Calculated properties

Q: What does GLLB-SC give for Ga4SnSb2Te (I-42m, no. 121)?
A: The computed GLLB-SC direct–fundamental gap difference is 0.00 eV.

Q: What does GLLB-SC give for Li5Mg2Cd2ZnTe5Br5 (Pmm2)?
A: The computed GLLB-SC direct–fundamental gap difference is 0.00 eV.

Task: estimate the GLLB-SC result for Mg2TaN3 (C2/m, no. 12).
Answer: computed GLLB-SC direct–fundamental gap difference 0.30 eV

Task: estimate the GLLB-SC result for Bi2O2Te (I4/mmm).
Answer: computed GLLB-SC direct–fundamental gap difference 1.19 eV

Q: What does GLLB-SC give for Rb3Bi7O9Te3 (P6_3, no. 173)?
A: The computed GLLB-SC direct–fundamental gap difference is 0.03 eV.

Task: estimate the GLLB-SC result for Hf3SiO8 (I-42m, no. 121).
Answer: computed GLLB-SC direct–fundamental gap difference 0.19 eV

Q: What does GLLB-SC give for MgZn3O4 (Pmn2_1, no. 31)?
A: The computed GLLB-SC direct–fundamental gap difference is 0.00 eV.

Task: estimate the GLLB-SC result for ZnIn2Se4 (I-4).
Answer: computed GLLB-SC direct–fundamental gap difference 0.00 eV